compound	symmetry	functional	result
In2Te5	I4/m	r2SCAN+rVV10	bulk modulus K 22 GPa
BaCu$_{3}$Zn$_{2}$	Cmcm	r2SCAN meta-GGA	free-carrier plasma energy without interband screening 3.75 eV; minimum unscreened plasma energy over polarizations 2.95 eV; lowest-energy plasmon 10.19 eV; −ε$_{1}$/ε$_{2}$ at 633 nm 0.76; solar absorptivity of the opaque material 32 %; visible light transmittance of a 10 nm film 29 %
C$_{6}$H$_{7}$NS	P-1	r2SCAN+rVV10	C–H nearest-neighbor distance 1.08 angstrom; C–N nearest-neighbor distance 1.35 angstrom; minimum C–C interatomic distance 1.36 angstrom; C–S nearest-neighbor distance 1.70 angstrom
MnNb$_{2}$Ni$_{3}$	P6$_{3}$/mmc	r2SCAN meta-GGA	average manganese spin moment with its induced spin polarisation included 2.57 μ_B
BC$_{3}$Y$_{3}$	Cmcm	r2SCAN meta-GGA	imaginary dielectric function ε$_{2}$ (interband only) at 0.5 eV 5.5; imaginary dielectric function ε$_{2}$ (interband only) at 0.75 eV 5.4; imaginary dielectric function ε$_{2}$ (interband only) at 1 eV 8.8; imaginary dielectric function ε$_{2}$ (interband only) at 1.25 eV 11; imaginary dielectric function ε$_{2}$ (interband only) at 1.5 eV 11; imaginary dielectric function ε$_{2}$ (interband only) at 2 eV 8.0
IrRh$_{9}$V$_{2}$	P4/mmm	r2SCAN meta-GGA	resistivity–mean free path product along the worst axis 11.3 ×10⁻¹⁶ Ω m²
MgOSr$_{3}$	Pm-3m	r2SCAN+rVV10	magnetization 0.027 T; degree of spin polarisation at the Fermi energy 14 %
AsCl$_{6}$Rb$_{3}$	P2$_{1}$/c	r2SCAN+rVV10	occupation n_4p per Rb atom 6.0; band center ε_4p − E$_{VBM}$ of occupied Rb states -9.22 eV; occupation n_4s per As atom 2.0; band center ε_4s − E$_{VBM}$ of occupied As states -8.85 eV; occupation n_4p per As atom 2.2; occupation n_3p per Cl atom 5.6
AsNi$_{2}$Y$_{5}$	I4/mcm	r2SCAN meta-GGA	EFG V$_{zz}$ (Ni) -3.25 ×10²¹ V/m²; η$_{Q}$(Ni) 0.95; magnitude of the Ni quadrupole coupling constant 12.7 MHz; highest pure quadrupole resonance frequency of nickel 7.26 MHz; EFG V$_{zz}$ (As) 0.60 ×10²¹ V/m²; η$_{Q}$(As) 0.00
LaFeO$_{3}$ (lanthanum iron oxide)	Imma	r2SCAN+U shifted to the HSE06 gap	direct absorption onset at α = 1 μm⁻¹ 3.73 eV; calculated E$_{onset}$ − E$_{g}$ 0.05 eV; direct absorption onset at α = 10 μm⁻¹ 4.00 eV; direct contribution to the absorption coefficient at 589 nm 0.00 per μm; ideal PCE at 0.5 μm absorber thickness (direct transitions only) 0.5 %
AsIn$_{4}$S$_{3}$	I4/mmm	r2SCAN meta-GGA	In–As nearest-neighbor distance 2.81 angstrom; In–S nearest-neighbor distance 2.81 angstrom
C$_{14}$H$_{8}$Br$_{6}$	P-1	r2SCAN+rVV10	average electron effective mass 3.70 m0